First-principles data

gaseous MoO2(NH2)(iPr-amd)⁺ (doublet, cation of: amido(N,N'-diisopropylacetamidinato)dioxomolybdenum) was studied in ωB97X-D3(BJ), where its Hirshfeld charge on the Mo atom equals 0.94 e, its Hirshfeld charge on each O atom equals -0.31 e, its Hirshfeld charge on the amido ligand equals -0.03 e, its Hirshfeld charge on the N,N'-diisopropylacetamidinato ligand equals 0.71 e, its Hirshfeld spin population on the Mo atom equals 0.00 and its Hirshfeld spin population on each O atom equals 0.01.
Within ωB97X-D3(BJ), gaseous MoCl(NCMe)2⁺ (quintet, rearranged, cation of: bis(acetonitrile)chloromolybdenum) is found to have a Hirshfeld charge on the Mo atom of 0.63 e, a Hirshfeld charge on the Cl atom of -0.23 e, a Hirshfeld spin population on the Mo atom of 3.50 and a Hirshfeld spin population on the Cl atom of 0.16.
gaseous MoCl5(OSiMe3) (name: pentachloro(trimethylsiloxo)molybdenum) was studied in ωB97X-D3(BJ), where its Hirshfeld charge on the Mo atom equals 0.79 e, its least positive Hirshfeld charge on one Cl atom equals -0.18 e, its most positive Hirshfeld charge on one Cl atom equals -0.15 e and its Hirshfeld charge on the trimethylsiloxo ligand equals 0.05 e.